DFT (PBEsol) run on Si2Y (I4/mmm, No. 139) finished: volumetric mass density = 3.856 g/cm3, average nearest-neighbor distance ⟨d_NN⟩ = 2.432 Å, cell length a = 3.987 Å, c lattice constant = 7.861 Å, mean radius of the first coordination shell around the silicon site = 2.243 Å [experimental value: Si2Y (α): density = 4.52 g/cm³ (X-ray)]
r2SCAN meta-GGA run on PbBe3TeSSe2 (Cm) finished: volumetric mass density = 5.269 g/cm3, average nearest-neighbor distance ⟨d_NN⟩ = 2.329 Å, cell length a = 7.712 Å, b lattice parameter = 7.984 Å, c lattice constant = 5.709 Å, cell angle beta (conventional cell) = 98.28 °